| formula | system | theory | remark | result |
|---|---|---|---|---|
| a-In-Zn-O (cation ratio In:Zn = 1:5) | 78 O atoms, undefected host, quenched structure no. 4 | r2SCAN | such values missed their lab check; a learned potential made the glass | average magnitude of the ¹⁷O quadrupole coupling constant C_Q over all O atoms 2.47 MHz; mean absolute ¹⁷O quadrupolar coupling constant C_Q over the 4 sites coordinated by 3 metal atoms 3.95 MHz; mean absolute ¹⁷O quadrupolar coupling constant C_Q over the 72 sites coordinated by 4 metal atoms 2.41 MHz |
| Al(CH3)3 on Al-precovered Mo(321) (5.4 Al/nm²) | 1.11 nm² surface supercell | rev-vdW-DF2 | an adsorbed state may be short-lived; it may split as it lands | q_ads (Bader) -0.23 e; adsorption-induced work function change -0.20 eV; maximum harmonic vibrational wavenumber of the adsorbate 3000 cm^-1 |
| bare Al(111) | surface Al atom (bonded to 8 Al, and to 2 O of the adsorbate; 0.2 Å above the adsorbate-free surface's top heavy atom) beside reacted dicobalt hexacarbonyl tert-butylacetylene (rearranged), coverage 0.91 per nm² | PBEsol ΔSCF on r2SCAN+rVV10 geometries | its lab check passed, but had no case like this; other products may be lower | Al 2p3/2 core-level binding energy (CLBE, Fermi-level reference, aligned to one measured peak) 73.61 eV; EB(Al 2p3/2) − EB(substrate Al 2p3/2) 0.96 eV |
| bare ZrO2(001) (monoclinic, rearranged, 2.8 O replaced per nm², 2 Cl added per O removed) | reaction O(surface) + 2 HCl(g) → 2 Cl(surface) + H2O(g), surface unit cell of 1.07 nm² | HSE06//r2SCAN+rVV10 | not checked against measurements; a rebuilt layer, which a real surface needn't reach | coverage-averaged reaction energy, 0 → this coverage -1.61 eV; interval-averaged reaction energy (coverage from 0.9/nm² to the current coverage) -1.13 eV |
| interstitial Zr in a-SiN:H with 20 at.% H | charge state +3, EF at midgap, averaged over the lowest-energy site of each cell | HSE06 on r2SCAN geometries | not checked against measurements; the glass is a bond-switching model | solution energy referenced to the isolated Zr atom -3.86 eV |
| vitreous In2O3 | reaction In-O + NH3 → In-NH2 + H-O of one molecule with one In-O bond, site: one bond selected for low TS energy, length: 2.1 Å, attacked In neighbours: 5 O, leaving O neighbours: 4 In, angles to the bond at O: 109°, 122°, 123° | PBE0-D3(BJ) on r2SCAN+rVV10 geometries | a learned potential made the glass | calculated band gap at Γ of the host cell before the molecule is added 2.79 eV; calculated band gap Eg of the simulation cell (Γ point, pre-reactive complex) 2.99 eV; calculated Γ-point band gap of the product supercell 2.97 eV |
| amorphous oxide with a metal composition of In:Ga:Zn = 1:1:4 | O atom (bonded to 2 In and 2 Zn at 1.91 to 2.18 Å), undefected host, quenched structure no. 5 | HSE06 on r2SCAN geometries | such values missed their lab check; a learned potential made the glass; the sign means little, as η is near 1 | NQCC C_Q for ¹⁷O 2.32 MHz |
| gallium phosphide (GaP) | platinum replacing gallium, charge +1, spin 1, about Cs symmetry, nucleus: Pt with 4 P at 2.31 to 2.34 Å, part of the defect and with the most spin | HSE06 | transition-metal guests' couplings missed their lab check; the ground state is unsure; much of the isotropic part may be the PAW potential's error; the orbital term is left out, and may be large | ¹⁹⁵Pt hyperfine A-tensor eigenvalue closest to zero -378 MHz; intermediate-magnitude principal value of the ¹⁹⁵Pt hyperfine tensor -461 MHz; platinum-195 hyperfine interaction principal value of largest magnitude -767 MHz; core-polarisation contribution to the ¹⁹⁵Pt Fermi-contact hyperfine constant -380 MHz |